DD-PBE0 on HSE06 geometries run on 4H-silicon carbide in P6_3mc, Mg–vacancy defect pair (Mg_Si–V_Si), 4H polytype, charge +1, spin 3/2, on the quasi-cubic site of Si and the quasi-cubic site of Si, about C1 symmetry, nucleus: C with 3 Si at 1.85 to 1.87 Å and 1 Mg at 2.20 Å, 3.06 Å from the atom with the most spin (remark: a state with opposed spins is lower; the ground state is unsure) finished: isotropic HFCC for ¹³C = 15.7 MHz, dipolar part of the ¹³C hyperfine interaction, (A∥ − A_iso)/2 = 15.4 MHz, Voronoi spin population of the atom = 0.501 electrons